First-principles data

Sc2TiMn3Si3 in Amm2, (001) surface; r2SCAN; surface formation energy 1.86 J m⁻²
full-Heusler AlFe₂Ta(3 3 1), treated as non-magnetic; r2SCAN; surface formation energy 3.59 J m⁻²
AgCuNi₂Pd₄(1 0 2) in P4/mmm, #123; r2SCAN; surface formation energy 1.60 J m⁻²
YPaOs in Pnma, (101) surface; r2SCAN; surface formation energy 1.37 J m⁻²
Cr₂Ge₂TiZr(0 1 1) in Pmn2₁, #31; r2SCAN; surface formation energy 1.89 J m⁻²
O₈PbSe₂Sr(1 0 0) in I4̄, #82; r2SCAN; surface formation energy 0.82 J m⁻²
Co₃Zr(011̄5) in R3̄m, #166; r2SCAN; surface formation energy 2.34 J m⁻²
BiCr₂O₅(1 1 0) in P2₁2₁2₁, #19; r2SCAN; surface formation energy 0.92 J m⁻²
B₂Be₁₉C₉(0001) in P6₃mc, #186; r2SCAN; surface formation energy 1.52 J m⁻²
Bi₄In₃NaZn(2 1 0) in P4̄3m, #215; r²SCAN+rVV10; surface formation energy 0.53 J m⁻²
Al₃Ca₂Mn(1 1 2) in C2, #5; r2SCAN; surface formation energy 1.05 J m⁻²
CaO₆SrVW(1 2 1) in P1̄, #2; r2SCAN; surface formation energy 1.49 J m⁻²
Fe₃GaHfTi(011̄2) in R3m, #160; r2SCAN; surface formation energy 2.38 J m⁻²
Co₂Mn₆Ti₃Zr(112̄0) in P3m1, #156; r2SCAN; surface formation energy 2.02 J m⁻²
Zr3O in R-3m, (12-32) surface; r2SCAN; surface formation energy 1.86 J m⁻²
MgZr2O2N2 in F-43m, (311) surface; r2SCAN; surface formation energy 1.37 J m⁻²